With PBEsol + non-self-consistent spin-orbit coupling on rescaled r2SCAN geometries, we obtain for an isolated [100] wire in vacuum, 0.99 nm in diameter, of tantalum(III) nitride [Fm-3m, cubic] (periodic Ta16N16 cell of 32 atoms, current parallel to the wire, at 300 K) (remark: not checked against measurements; functionals differ widely on its moments) a ballistic conductance at E − E_F = -0.2 eV of 9.01 G₀, a ballistic conductance at E − E_F = -0.1 eV of 8.65 G₀, a ballistic conductance at E − E_F = +0.1 eV of 7.87 G₀ and a ballistic conductance at E − E_F = +0.2 eV of 8.26 G₀.
With RPBE on rescaled r2SCAN geometries, we obtain for an isolated [2-1-10] wire in vacuum, 1.07 nm in diameter, of tantalum disilicide [P6_222, hexagonal] (periodic Ta10Si20 cell of 30 atoms, current parallel to the wire, at 300 K) (remark: not checked against measurements; partly reconstructed from the ideal cut; functionals differ widely on its moments) a ballistic conductance at E − E_F = -0.2 eV of 3.91 G₀, a ballistic conductance at E − E_F = -0.1 eV of 3.18 G₀, a ballistic conductance at E − E_F = +0.1 eV of 2.03 G₀ and a ballistic conductance at E − E_F = +0.2 eV of 2.91 G₀.